(101) face of α-cristobalite (SiO₂) bearing 4.9 single silanols (≡Si–OH) per square nanometre, reaction Mg-O-H* + SiH3(NiPr2) → Mg-O-SiH3* + HNiPr2 (next cycle's ligand exchange; following O-H* + MgCp2 → O-Mg(C5H5)* + CpH and then O-Mg(C5H5)* + H2O → O-Mg(OH)* + CpH; the grafted Mg is bonded to two O and one OH of the surface), computational cell spanning 1.63 nm^2 by r2SCAN+rVV10 (remark: not checked against measurements; the by-product is still bonded; the reference surface relaxed to a lower form; the starting fragment isn't quite the equation's; the surface rearranged as it relaxed) -> ΔE (separated reactants → adsorbed products, before desorption) -0.72 eV, desorption energy of the gas-phase product 0.11 eV
baddeleyite-type HfO₂, tin-for-hafnium substitution next to interstitial hydrogen, total magnetization (μB): 0 for q = -1, 1 for q = -2, metastable minimum for q = -2 by DFT-r2SCAN (remark: one charge is never the lowest (negative U); the pair isn't bound at some charges; the host also self-traps holes; such values missed their lab check) -> photoluminescence linewidth at 0 K for recombination of a valence-band hole with the defect in charge state -2 0.59 eV